First-principles data

Ag3TeF7 in Cmc21 by r2SCAN meta-GGA -> c-axis hole mass mh,c 3.5 m0, hole effective mass along a 6.2 m0, hole mass along the b-axis 24 m0
cubic Fe2RhGa in #216 by r²SCAN + SOC -> spin-only magnetisation 1.28 T
orthorhombic La2AuGe3 in #69 by r2SCAN meta-GGA -> density of electronic states at εF 0.34 per eV per atom
tetragonal DyCoIn5 in #123 by r2SCAN meta-GGA -> average Bader volume per Dy atom 17.9 Å³, average Bader volume per Co atom 15.7 Å³, average Bader volume per In atom 23.9 Å³